compound & system & method & remark & E_b (>0 bound, free-atom H and F reference), q = +2 conserved [eV] & binding energy (positive if bound) relative to a free H atom and a free F atom (Fermi level at the VBM of β-Ga2O3) [eV] & binding energy (positive if bound) relative to a free H atom and a free F atom (Fermi level at mid-gap of β-Ga2O3) [eV] & binding energy (positive if bound) relative to a free H atom and a free F atom (Fermi level at the CBM of β-Ga2O3) [eV] \\
\hline
O vacancy with added H and F near the interface of amorphous Al2O3 on β-Ga2O3(-201) & β-Ga2O3, d = 1.1 Å from interface 1 & DFT (r2SCAN) & one site in one model; its depth differs with its charge; not checked against measurements & 8.88 & 8.88 & 8.73 & 5.71 \\